Q: What does r²SCAN with HSE06 band edges give for Cu deposited on InP (110) (remark: this method failed a lab check: a barrier's change between two contacts on one III–V crystal; this method failed a lab check: a barrier's change between two nitrides or other such compounds on Si or Ge)?
A: The electron barrier is 0.262 eV and the hole barrier is 1.07 eV.
In experiments on Cu on InP, the Schottky barrier for electrons is 0.44 eV ((110) face, 300 K, n-type, chemically etched surface, C-V) and the Schottky barrier for holes is 0.85 eV ((110) face, 300 K, p-type, chemically etched surface, I-V).

Q: What does r²SCAN+rVV10 with HSE06 band edges give for hexagonal Sc2O2S (0001) contacted by monoclinic CuAl (11-2) (remark: this method failed a lab check: a barrier's change between two metals on one substrate)?
A: The electron barrier is 0.559 eV and the hole barrier is 2.68 eV.

Q: What does r²SCAN with HSE06 band edges give for Tl deposited on In2AsP (110) (remark: this method failed a lab check: a barrier's change between two contacts on one III–V crystal; this method failed a lab check: a barrier's change between two nitrides or other such compounds on Si or Ge)?
A: The electron barrier is 0.0507 eV and the hole barrier is 0.700 eV.

Q: What does r²SCAN+rVV10 with HSE06 band edges give for single-layer GeSe/RuO2 (110) (remark: the sheet didn't stay whole; this method failed a lab check: a barrier's change between two contacts, against spectra)?
A: The electron barrier is 1.11 eV and the hole barrier is 0.761 eV.

Q: What does r²SCAN with HSE06 band edges give for NiGa on Si(001) (remark: this method failed a lab check: a barrier's change between two nitrides or other such compounds on Si or Ge)?
A: The electron barrier is 0.488 eV and the hole barrier is 0.631 eV.

Q: What does r²SCAN+rVV10 with HSE06 band edges give for hexagonal SrCuAs (11-20) contacted by orthorhombic Co2Si (101) (remark: this method failed a lab check: a barrier's change between two metals on one substrate)?
A: The electron barrier is 0.339 eV and the hole barrier is 0.186 eV.

Q: What does r²SCAN+rVV10 with HSE06 band edges give for single-layer GeS/PdTe2 (remark: this method failed a lab check: a barrier's change between two contacts, against spectra)?
A: The electron barrier is 1.40 eV and the hole barrier is 1.00 eV.

Q: What does r²SCAN+rVV10 with HSE06 band edges give for tetragonal MnF2 (100) contacted by hexagonal NbSi2 (10-10) (remark: this method failed a lab check: a barrier's change between two metals on one substrate)?
A: The electron barrier is 2.12 eV and the hole barrier is 2.70 eV.

Q: What does r²SCAN+rVV10 with HSE06 band edges give for trigonal TiS2 (0001) contacted by bcc Ta (111) (remark: this method failed a lab check: a barrier's change between two metals on one substrate)?
A: The electron barrier is 0.247 eV and the hole barrier is 0.367 eV.

Q: What does r²SCAN+rVV10 with HSE06 band edges give for Pm-3m YbHg(100) on R-3m KLaO2(10-14) (remark: this method failed a lab check: a barrier's change between two metals on one substrate)?
A: The electron barrier is 0.219 eV and the hole barrier is 4.91 eV.

Q: What does r²SCAN+rVV10 with HSE06 band edges give for rhombohedral KLuS2 (10-14) contacted by antiperovskite Ti3InN (110) (remark: this method failed a lab check: a barrier's change between two metals on one substrate)?
A: The electron barrier is 0.400 eV and the hole barrier is 2.88 eV.

Q: What does r²SCAN+rVV10 with HSE06 band edges give for h-YInO3 (11-20) contacted by fcc Pb (111) (remark: this method failed a lab check: a barrier's change between two metals on one substrate)?
A: The electron barrier is 0.195 eV and the hole barrier is 3.38 eV.